First-principles data

| Compound | Space group | Case | Method | DOS within ~0.4 eV of EF [states/eV per atom] |
|---|---|---|---|---|
| orthorhombic Ni-Al compound Ni5Al3 | Cmmm, orthorhombic | - | HISS | 0.282 |
| tetragonal Ta-V-Rh compound TaV5Rh2 | P-4m2, tetragonal | Mo(Ta), 1 in 4 | DFT-LDA | 1.037 |